Calculated properties

WC predicts that the rubidium bismuth telluride RbBiTe2 (space group P63/mmc) has an atomic volume of 38 Å^3/atom.

PBE predicts that FeIrNi2 intermetallic (space group Pmm2) (under uniaxial strain of +1.5% in the [010] direction) has a first-shell Ir bond distance (max.) of 2.673 Å and a mean strain normal to the load axis of -0.537 %.

PBEsol predicts that NbW2Mo intermetallic (space group P2/m) (biaxially strained by +1% in the (001) plane) has an average DOS within approximately ±0.2 eV of the Fermi level of 0.427 states/eV per atom, a Fermi velocity averaged over the Fermi surface of 7.627 10⁵ m/s, an E(ε) − E(0) of 4.226 meV/atom and a mean biaxial stress (tension positive) of 4.361 GPa.

PBEsol gives the yttrium scandium aluminum nitride YSc4AlN6 (space group Pm) ([001], [010] shear strain component = +2.4%) an E(ε) − E(0) of 2.900 meV/atom and a shear component of the stress tensor of 3.418 GPa.

PET-OMat-S (machine-learned potential) predicts that YTiFe4 (space group F-43m) (remark: without LO-TO splitting) has a highest-frequency Γ mode without LO–TO splitting of 319 cm⁻¹.

SevenNet-0 (machine-learned potential) predicts that the tungsten tantalum nitride W2TaN3 (space group P-6m2) has an atomic volume of 11 Å^3/atom.

vdW-DF-C09 gives tetragonal SrHfO3 (space group I4/mcm) a calculated energy band gap of 4.1 eV. Measurements on SrHfO3 (cubic perovskite, Pm-3m) find a band gap of 6.1 eV.

PBEsol gives Ge9Si2C5 (space group Pm) (pressure: 4 GPa) a volumetric strain of -5.655 %.